r2SCAN+rVV10 run on TeO2(100) (P4_12_12) on top of MgNb2O6(110) (Pbcn) finished: work of separation = 1.12 J/m², shortest distance across = 1.99 Å, interface dipole = -0.55 eV
DFT (r2SCAN) run on C_Si at the HfSi2(010)/Si(001) interface, 1.69×10¹⁴ cm⁻² (remark: another sort of site lies lower; the contact is strongly strained; a lone dopant may differ; an idealized interface; this method failed its lab check) finished: energy relative to the main interface site (in place of Si, in the interior of HfSi2) = 1.22 eV, energy relative to the main interface site (as an interstitial, in the interior of HfSi2) = 0.33 eV
r2SCAN+rVV10 run on WP2(111) (Cmc2_1) on top of Ir2P(111) (Fm-3m) finished: work of separation = 3.10 J/m², shortest distance across = 2.20 Å, contact potential = -0.40 eV
DFT (r2SCAN) run on Ge with an Al0.6B0.4O0.91N0.39 overlayer (remark: a learned potential made the glass; this method failed its lab check) finished: insulator density = 2.408 g/cm³, insulator's optical permittivity = 2.725
r2SCAN+rVV10 with HSE06 band edges run on interface between TiN(001) and CaTiO3(100) finished: electron barrier = 0.15 eV
r2SCAN with HSE06 band edges run on diamond(110)/Zr3Si2 interface (remark: this method failed its lab check) finished: electron barrier = 4.22 eV, hole barrier = 1.07 eV
r2SCAN+rVV10 with HSE06 band edges run on SrTiN2(001) (P4/nmm) with a Ge(100) (Fd-3m) overlayer finished: valence offset (film less substrate) = 2.04 eV, conduction offset (film less substrate) = 0.80 eV
DFT (r2SCAN) run on CuTc gate electrode on ZrO2 (remark: a learned potential made the glass) finished: work function of the parted electrode = 4.178 eV, unrelaxed work of separation = 1.604 J/m²